Compound & Symmetry & System & Method & Result \\
\hline
zinc-blende GaBi & F-43m & (110) surface, 11.2 Å film & PBEsol & mean nearest-neighbor separation 2.727 Å; slab thickness d between the centres of the outermost atoms 9.475 Å; minimum atomic pair distance r$_{min}$ 2.707 Å \\
2H-WS$_{2}$ & - & two-dimensional (2D) nanosheet, 2L & r2SCAN+D3(BJ) & mean nearest-neighbor separation 2.406 Å; separation of the outermost nuclei along the surface normal 9.347 Å; mean interlayer distance 6.223 Å \\
wurtzite InP & P63mc & (10-10) surface, 3.6 Å film & LDA & mean nearest-neighbor separation 2.457 Å; slab thickness d between the centres of the outermost atoms 1.800 Å; minimum atomic pair distance r$_{min}$ 2.457 Å \\
rock-salt LaAs(110) surface & No. 225 & thickness t = 10.9 Å & PBE & mean nearest-neighbor separation 3.016 Å; slab thickness d between the centres of the outermost atoms 8.668 Å; minimum atomic pair distance r$_{min}$ 2.957 Å \\
scheelite-type SrMoO$_{4}$(001) surface & - & thickness t = 9.1 Å & PBE & mean nearest-neighbor separation 1.914 Å; slab thickness d between the centres of the outermost atoms 7.962 Å; minimum atomic pair distance r$_{min}$ 1.763 Å \\
GaN(10$\bar{1}$0) surface & - & thickness t = 11.0 Å & PBEsol & mean nearest-neighbor separation 1.892 Å; slab thickness d between the centres of the outermost atoms 9.147 Å; minimum atomic pair distance r$_{min}$ 1.812 Å \\
orthorhombic tridymite (SiO$_{2}$) & No. 20 & (110) face, thickness t = 4.4 Å & PBE & mean nearest-neighbor separation 1.648 Å; slab thickness d between the centres of the outermost atoms 2.289 Å; minimum atomic pair distance r$_{min}$ 1.629 Å \\
WRuO4 & P-421m & (001) surface, 11.3 Å film & PBEsol & mean nearest-neighbor separation 1.881 Å; slab thickness d between the centres of the outermost atoms 10.44 Å; minimum atomic pair distance r$_{min}$ 1.819 Å \\
RuNiGe$_{2}$(100) surface & No. 4 & thickness t = 4.8 Å & PBE & mean nearest-neighbor separation 2.429 Å; slab thickness d between the centres of the outermost atoms 3.250 Å; minimum atomic pair distance r$_{min}$ 2.411 Å \\
PtAu$_{2}$Cu$_{9}$(0001) surface & No. 164 & thickness t = 12.8 Å & PBEsol & mean nearest-neighbor separation 2.575 Å; slab thickness d between the centres of the outermost atoms 10.79 Å; minimum atomic pair distance r$_{min}$ 2.553 Å \\
L12 AuCu3 & Pm-3m & (111) surface, 8.7 Å film & PBE & mean nearest-neighbor separation 2.625 Å; slab thickness d between the centres of the outermost atoms 6.669 Å; minimum atomic pair distance r$_{min}$ 2.592 Å \\
WMoTe$_{2}$Se$_{2}$ & - & two-dimensional (2D) nanosheet & PBEsol & mean nearest-neighbor separation 2.598 Å; separation of the outermost nuclei along the surface normal 3.725 Å; length of lattice vector a 3.286 Å; lattice constant b 6.223 Å; mean bond length at the Te site for 3-fold coordination 2.810 Å; mean bond length at the Se site for 3-fold coordination 2.503 Å \\
AuCuSn2 & P-3m1 & (11-20) surface, 6.3 Å film & PBEsol & mean nearest-neighbor separation 2.648 Å; slab thickness d between the centres of the outermost atoms 4.228 Å; minimum atomic pair distance r$_{min}$ 2.607 Å \\
InGaO3 & R-3 & (0001) surface, 4.8 Å film & PBE & mean nearest-neighbor separation 2.019 Å; slab thickness d between the centres of the outermost atoms 3.095 Å; minimum atomic pair distance r$_{min}$ 2.017 Å \\
Mg$_{5}$ZnO$_{6}$(100) surface & No. 12 & thickness t = 12.7 Å & r2SCAN & mean nearest-neighbor separation 2.093 Å; slab thickness d between the centres of the outermost atoms 10.63 Å; minimum atomic pair distance r$_{min}$ 2.077 Å \\
Al$_{2}$AsBi(11$\bar{2}$0) surface & No. 160 & thickness t = 4.2 Å & PBEsol & mean nearest-neighbor separation 2.491 Å; slab thickness d between the centres of the outermost atoms 3.119 Å; minimum atomic pair distance r$_{min}$ 2.410 Å \\